Hf5V2O13 (Cm) by PBE -> volume per atom 13.7 Å³ per atom
MnCl2 (P-31m, No. 162) by r2SCAN -> volume per atom 21.7 Å³ per atom